Compound	Case	Method	Remark	Free surface segregation energy E_seg (bulk Al substitutional reference, most stable site on either fracture surface, exothermic negative) [eV]
Bi segregated at the Σ7 (321)[-111] symmetric tilt grain boundary in fcc Al	areal solute density 1/1.19 nm⁻²	r²SCAN	not checked against measurements	-2.63